First-principles data

| Crystal | Symmetry | System | Theory | Least direct gap by G0W0 from HSE06 [eV] | Excess of the least direct gap over the band gap by G0W0 from HSE06 [eV] | experiment |
|---|---|---|---|---|---|---|
| ZnTe | R-3 | start: HSE06 | G₀W₀@HSE06 | 3.26 | 0.05 | ZnTe (F-43m): band gap = 2.2 eV (approximate) |